Calculated properties

Compound  System  Theory  Remark  Segregation energy at the most favorable segregation site, referenced to the lowest-energy bulk W site (negative means segregation is favorable) [eV]
Al impurity at the bcc W Σ5 (210)[001] symmetric tilt GB  1.11 solute atoms per nm²  r2SCAN  this method missed its lab check  -0.91